DFT results

compound  space group  method  result
rhombohedral Mg$_{2}$Co$_{3}$CrS$_{8}$  R$\bar{3}$m  DFT (r2SCAN)  shortest Co–S distance 2.29 Å; shortest Cr–S distance 2.39 Å; shortest Mg–S distance 2.40 Å
monoclinic NiVSe$_{2}$  P2$_{1}$/m  DFT (r2SCAN)  shortest Ni–Se distance 2.35 Å; shortest V–Se distance 2.50 Å
orthorhombic Sr$_{3}$Pt$_{4}$Sb$_{4}$  Immm  r2SCAN+rVV10  shortest Pt–Sb distance 2.57 Å; shortest Sr–Sb distance 3.39 Å; shortest Sr–Pt distance 3.45 Å
orthorhombic Ag$_{2}$Au$_{4}$Zn  Cmmm  DFT (r2SCAN)  shortest Au–Zn distance 2.72 Å; d$_{NN}$(Ag–Ag) 2.80 Å; d$_{NN}$(Au–Au) 2.87 Å
rhombohedral BaRhCu$_{2}$  R$\bar{3}$m  DFT (r2SCAN)  shortest Rh–Cu distance 2.50 Å; shortest Ba–Cu distance 3.01 Å
Tm-124 (Ba2TmCu4O8)  -  DFT (r2SCAN)  shortest Cu–O distance 1.82 Å; shortest Tm–O distance 2.36 Å; shortest Ba–O distance 2.73 Å
tetragonal SrCoB  P4/nmm  r2SCAN+rVV10  shortest Co–B distance 1.97 Å; shortest Sr–B distance 3.09 Å
rhombohedral BaSnO$_{3}$  R$\bar{3}$  DFT (r2SCAN)  shortest Sn–O distance 2.08 Å; shortest Ba–O distance 2.56 Å
tetragonal Ca$_{2}$Ni$_{3}$PtP$_{4}$  P$\bar{4}$m2  DFT (r2SCAN)  shortest Ni–P distance 2.25 Å; shortest Pt–P distance 2.41 Å; shortest Ca–P distance 3.01 Å
Mn(H2PO2)2  R-3  DFT (r2SCAN)  shortest H–P distance 1.41 Å; shortest P–O distance 1.50 Å; shortest Mn–O distance 2.09 Å
tetragonal MgMnIr$_{2}$  P4/mmm  DFT (r2SCAN)  shortest Mn–Ir distance 2.60 Å; shortest Mg–Ir distance 2.69 Å
tetragonal La$_{4}$AgGa  P4/mcc  DFT (r2SCAN)  d$_{NN}$(Ag–Ag) 2.78 Å; d$_{NN}$(Ga–Ga) 2.78 Å; shortest La–Ga distance 3.28 Å
cubic NaSi$_{17}$  Fd$\bar{3}$m  DFT (r2SCAN)  d$_{NN}$(Si–Si) 2.34 Å; shortest Na–Si distance 3.91 Å
tetragonal ScFePd$_{4}$Ga$_{2}$  P4/mmm  DFT (r2SCAN)  shortest Fe–Pd distance 2.64 Å; shortest Pd–Ga distance 2.64 Å; shortest Sc–Pd distance 2.74 Å
Ca3Sm2PuN6  C2/m  DFT (r2SCAN)  shortest Pu–N distance 2.12 Å; shortest Sm–N distance 2.46 Å; shortest Ca–N distance 2.49 Å
TlTbTe2  R-3m  r2SCAN+rVV10  shortest Tb–Te distance 3.09 Å; shortest Tl–Te distance 3.43 Å
PrNiSi2  Cmcm  DFT (r2SCAN)  shortest Ni–Si distance 2.32 Å; shortest Pr–Si distance 3.11 Å
Cs2Zn3SiP4  C222  DFT (r2SCAN)  shortest Si–P distance 2.31 Å; shortest Zn–P distance 2.43 Å; shortest Cs–P distance 3.61 Å
Tl3Pu2VSe6  C2/m  r2SCAN+rVV10  shortest V–Se distance 2.68 Å; shortest Pu–Se distance 2.86 Å; shortest Tl–Se distance 3.24 Å
trigonal LiURuO$_{6}$  P$\bar{3}$1c  DFT (r2SCAN)  shortest Ru–O distance 1.94 Å; shortest Li–O distance 2.08 Å; shortest U–O distance 2.09 Å
BiCrPaO5  C2/c  r2SCAN+U  shortest Cr–O distance 1.97 Å; shortest Pa–O distance 2.13 Å; shortest Bi–O distance 2.17 Å
CaYbGe2N4  I-4  DFT (r2SCAN)  shortest Ge–N distance 1.87 Å; shortest Ca–N distance 2.41 Å; shortest Yb–N distance 2.41 Å
rhombohedral CaPd$_{2}$Sn  R$\bar{3}$m  DFT (r2SCAN)  shortest Pd–Sn distance 2.71 Å; shortest Ca–Pd distance 2.89 Å
tetragonal PaOTe  P4/nmm  r2SCAN+rVV10  shortest Pa–O distance 2.36 Å; shortest Pa–Te distance 3.21 Å